DFT results

tetragonal Ba1 Na6 O4 (space group P42/nmc) by r²SCAN => convex hull distance ΔE_hull 32 meV/atom, cohesive energy (E_coh) 3.38 eV/atom, ρ 3.12 g/cc
hexagonal Al5 Ta1 (space group P6322) by r²SCAN => nearest-neighbour Al–Al distance 2.78 angstrom, dNN(Ta–Al) 2.78 angstrom